Simulation summary

formula	space group	case	functional	remark	result
stannite-type Cu2HgGeTe4	-	temperature: 300, grain: 20, mass of: Hg, mass: 9.0	Boltzmann equation in r2SCAN+rVV10, with Hg's mass set to 9	without scattering by electrons	mean lattice thermal conductivity at 300 K by the Boltzmann equation in r2SCAN, with one element's mass changed 5.71 W/(m K); lattice thermal conductivity in its best direction at 300 K by the Boltzmann equation in r2SCAN, with one element's mass changed 6.19 W/(m K); lattice thermal conductivity in its worst direction at 300 K by the Boltzmann equation in r2SCAN, with one element's mass changed 4.76 W/(m K); ratio of the best direction's lattice thermal conductivity to the worst's at 300 K by the Boltzmann equation in r2SCAN, with one element's mass changed 1.30; mean lattice thermal conductivity with one isotope of each element at 300 K by the Boltzmann equation in r2SCAN, with one element's mass changed 5.82 W/(m K); lattice thermal conductivity along a at 300 K by the Boltzmann equation in r2SCAN, with one element's mass changed 6.19 W/(m K)
ordered Mg0.2Zn0.8S	I-4, No. 82	temperature: 300, grain: 20, mass of: Mg, mass: 65.4	Boltzmann equation in r2SCAN, with Mg's mass set to 65.4	-	mean lattice thermal conductivity at 300 K by the Boltzmann equation in r2SCAN, with one element's mass changed 27.77 W/(m K); lattice thermal conductivity in its best direction at 300 K by the Boltzmann equation in r2SCAN, with one element's mass changed 28.35 W/(m K); lattice thermal conductivity in its worst direction at 300 K by the Boltzmann equation in r2SCAN, with one element's mass changed 26.62 W/(m K); ratio of the best direction's lattice thermal conductivity to the worst's at 300 K by the Boltzmann equation in r2SCAN, with one element's mass changed 1.07; mean lattice thermal conductivity with one isotope of each element at 300 K by the Boltzmann equation in r2SCAN, with one element's mass changed 30.09 W/(m K); mean width of the phonons, as a share of their frequency, at 300 K by the Boltzmann equation in r2SCAN, with one element's mass changed 1.74 %
ordered Mg0.5Hg0.25Cd0.25S	I-42m, No. 121	temperature: 300, mass of: Cd, mass: 65.4	Boltzmann equation in r2SCAN, with Cd's mass set to 65.4	-	mean lattice thermal conductivity at 300 K by the Boltzmann equation in r2SCAN, with one element's mass changed 3.56 W/(m K); lattice thermal conductivity in its best direction at 300 K by the Boltzmann equation in r2SCAN, with one element's mass changed 4.26 W/(m K); lattice thermal conductivity in its worst direction at 300 K by the Boltzmann equation in r2SCAN, with one element's mass changed 2.17 W/(m K); ratio of the best direction's lattice thermal conductivity to the worst's at 300 K by the Boltzmann equation in r2SCAN, with one element's mass changed 1.96; mean lattice thermal conductivity with one isotope of each element at 300 K by the Boltzmann equation in r2SCAN, with one element's mass changed 3.61 W/(m K); mean width of the phonons, as a share of their frequency, at 300 K by the Boltzmann equation in r2SCAN, with one element's mass changed 2.30 %
Ca2ZnO3	Cmc21, No. 36	temperature: 300, mass of: Zn, mass: 200.0	Boltzmann equation in r2SCAN, with Zn's mass set to 200	-	mean lattice thermal conductivity at 300 K by the Boltzmann equation in r2SCAN, with one element's mass changed 8.23 W/(m K); lattice thermal conductivity in its best direction at 300 K by the Boltzmann equation in r2SCAN, with one element's mass changed 12.66 W/(m K); lattice thermal conductivity in its worst direction at 300 K by the Boltzmann equation in r2SCAN, with one element's mass changed 5.93 W/(m K); ratio of the best direction's lattice thermal conductivity to the worst's at 300 K by the Boltzmann equation in r2SCAN, with one element's mass changed 2.14; mean lattice thermal conductivity with one isotope of each element at 300 K by the Boltzmann equation in r2SCAN, with one element's mass changed 8.55 W/(m K); mean width of the phonons, as a share of their frequency, at 300 K by the Boltzmann equation in r2SCAN, with one element's mass changed 2.19 %
LiNbO3-type magnesium metastannate	-	temperature: 300, mass of: Mg, mass: 65.4	Boltzmann equation in r2SCAN, with Mg's mass set to 65.4	-	mean lattice thermal conductivity at 300 K by the Boltzmann equation in r2SCAN, with one element's mass changed 16.25 W/(m K); lattice thermal conductivity in its best direction at 300 K by the Boltzmann equation in r2SCAN, with one element's mass changed 18.13 W/(m K); lattice thermal conductivity in its worst direction at 300 K by the Boltzmann equation in r2SCAN, with one element's mass changed 15.31 W/(m K); ratio of the best direction's lattice thermal conductivity to the worst's at 300 K by the Boltzmann equation in r2SCAN, with one element's mass changed 1.18; mean lattice thermal conductivity with one isotope of each element at 300 K by the Boltzmann equation in r2SCAN, with one element's mass changed 16.63 W/(m K); mean width of the phonons, as a share of their frequency, at 300 K by the Boltzmann equation in r2SCAN, with one element's mass changed 1.40 %
hexagonal lanthanum oxysulfide	P-3m1, No. 164	temperature: 300, grain: 20, mass of: S, mass: 8.0	Boltzmann equation in r2SCAN, with S's mass set to 8	-	mean lattice thermal conductivity at 300 K by the Boltzmann equation in r2SCAN, with one element's mass changed 11.26 W/(m K); lattice thermal conductivity in its best direction at 300 K by the Boltzmann equation in r2SCAN, with one element's mass changed 12.35 W/(m K); lattice thermal conductivity in its worst direction at 300 K by the Boltzmann equation in r2SCAN, with one element's mass changed 9.07 W/(m K); ratio of the best direction's lattice thermal conductivity to the worst's at 300 K by the Boltzmann equation in r2SCAN, with one element's mass changed 1.36; mean lattice thermal conductivity with one isotope of each element at 300 K by the Boltzmann equation in r2SCAN, with one element's mass changed 11.26 W/(m K); mean width of the phonons, as a share of their frequency, at 300 K by the Boltzmann equation in r2SCAN, with one element's mass changed 1.90 %
chalcopyrite BeSiAs2	-	temperature: 300, mass of: Si, mass: 72.6	Boltzmann equation in r2SCAN, with Si's mass set to 72.6	-	mean lattice thermal conductivity at 300 K by the Boltzmann equation in r2SCAN, with one element's mass changed 58.56 W/(m K); lattice thermal conductivity in its best direction at 300 K by the Boltzmann equation in r2SCAN, with one element's mass changed 59.05 W/(m K); lattice thermal conductivity in its worst direction at 300 K by the Boltzmann equation in r2SCAN, with one element's mass changed 57.59 W/(m K); ratio of the best direction's lattice thermal conductivity to the worst's at 300 K by the Boltzmann equation in r2SCAN, with one element's mass changed 1.03; mean lattice thermal conductivity with one isotope of each element at 300 K by the Boltzmann equation in r2SCAN, with one element's mass changed 59.80 W/(m K); mean width of the phonons, as a share of their frequency, at 300 K by the Boltzmann equation in r2SCAN, with one element's mass changed 0.25 %
ordered Hg0.5Zn0.5Se0.5S0.5	R3m, No. 160	temperature: 300, mass of: Hg, mass: 112.4	Boltzmann equation in r2SCAN, with Hg's mass set to 112.4	-	mean lattice thermal conductivity at 300 K by the Boltzmann equation in r2SCAN, with one element's mass changed 2.27 W/(m K); lattice thermal conductivity in its best direction at 300 K by the Boltzmann equation in r2SCAN, with one element's mass changed 2.49 W/(m K); lattice thermal conductivity in its worst direction at 300 K by the Boltzmann equation in r2SCAN, with one element's mass changed 1.84 W/(m K); ratio of the best direction's lattice thermal conductivity to the worst's at 300 K by the Boltzmann equation in r2SCAN, with one element's mass changed 1.36; mean lattice thermal conductivity with one isotope of each element at 300 K by the Boltzmann equation in r2SCAN, with one element's mass changed 2.30 W/(m K); mean width of the phonons, as a share of their frequency, at 300 K by the Boltzmann equation in r2SCAN, with one element's mass changed 4.59 %
Cd6GeO8	Fm-3m, No. 225	temperature: 300, mass of: Ge, mass: 195.1	Boltzmann equation in r2SCAN, with Ge's mass set to 195.1	-	mean lattice thermal conductivity at 300 K by the Boltzmann equation in r2SCAN, with one element's mass changed 4.64 W/(m K); lattice thermal conductivity in its best direction at 300 K by the Boltzmann equation in r2SCAN, with one element's mass changed 4.64 W/(m K); lattice thermal conductivity in its worst direction at 300 K by the Boltzmann equation in r2SCAN, with one element's mass changed 4.64 W/(m K); ratio of the best direction's lattice thermal conductivity to the worst's at 300 K by the Boltzmann equation in r2SCAN, with one element's mass changed 1.00; mean lattice thermal conductivity with one isotope of each element at 300 K by the Boltzmann equation in r2SCAN, with one element's mass changed 4.69 W/(m K); mean width of the phonons, as a share of their frequency, at 300 K by the Boltzmann equation in r2SCAN, with one element's mass changed 3.90 %
SrZrTeO6	P312, No. 149	temperature: 300, grain: 20, mass of: Sr, mass: 24.3	Boltzmann equation in r2SCAN, with Sr's mass set to 24.3	-	mean lattice thermal conductivity at 300 K by the Boltzmann equation in r2SCAN, with one element's mass changed 6.08 W/(m K); lattice thermal conductivity in its best direction at 300 K by the Boltzmann equation in r2SCAN, with one element's mass changed 7.29 W/(m K); lattice thermal conductivity in its worst direction at 300 K by the Boltzmann equation in r2SCAN, with one element's mass changed 3.68 W/(m K); ratio of the best direction's lattice thermal conductivity to the worst's at 300 K by the Boltzmann equation in r2SCAN, with one element's mass changed 1.98; mean lattice thermal conductivity with one isotope of each element at 300 K by the Boltzmann equation in r2SCAN, with one element's mass changed 6.14 W/(m K); mean width of the phonons, as a share of their frequency, at 300 K by the Boltzmann equation in r2SCAN, with one element's mass changed 1.71 %
BaMg5As4	P-3m1	temperature: 300, mass of: Ba, mass: 24.3	Boltzmann equation in r2SCAN+rVV10, with Ba's mass set to 24.3	-	mean lattice thermal conductivity at 300 K by the Boltzmann equation in r2SCAN, with one element's mass changed 1.84 W/(m K); lattice thermal conductivity in its best direction at 300 K by the Boltzmann equation in r2SCAN, with one element's mass changed 1.93 W/(m K); lattice thermal conductivity in its worst direction at 300 K by the Boltzmann equation in r2SCAN, with one element's mass changed 1.65 W/(m K); ratio of the best direction's lattice thermal conductivity to the worst's at 300 K by the Boltzmann equation in r2SCAN, with one element's mass changed 1.17; mean lattice thermal conductivity with one isotope of each element at 300 K by the Boltzmann equation in r2SCAN, with one element's mass changed 1.86 W/(m K); mean width of the phonons, as a share of their frequency, at 300 K by the Boltzmann equation in r2SCAN, with one element's mass changed 3.42 %
LiCoSbO4	Imma, No. 74	temperature: 300, mass of: Sb, mass: 58.9	Boltzmann equation in r2SCAN, with Sb's mass set to 58.9	without scattering by spins	mean lattice thermal conductivity at 300 K by the Boltzmann equation in r2SCAN, with one element's mass changed 11.41 W/(m K); lattice thermal conductivity in its best direction at 300 K by the Boltzmann equation in r2SCAN, with one element's mass changed 14.24 W/(m K); lattice thermal conductivity in its worst direction at 300 K by the Boltzmann equation in r2SCAN, with one element's mass changed 9.70 W/(m K); ratio of the best direction's lattice thermal conductivity to the worst's at 300 K by the Boltzmann equation in r2SCAN, with one element's mass changed 1.47; mean lattice thermal conductivity with one isotope of each element at 300 K by the Boltzmann equation in r2SCAN, with one element's mass changed 11.48 W/(m K); lattice thermal conductivity along a at 300 K by the Boltzmann equation in r2SCAN, with one element's mass changed 10.30 W/(m K)